First-principles data

DFT-LDA predicts that Sr2Pd (space group #140) has a cell volume per atom of 30 Å^3/atom.
HSE06 hybrid DFT predicts that the V_K⁰ defect in RbKAuSb (space group #11) (32-atom cell) has a calculated largest gap near EF of 1.266 eV, a calculated E_LUMO − E_HOMO of 0.000 eV and a cell spin magnetic moment of 1 μ_B.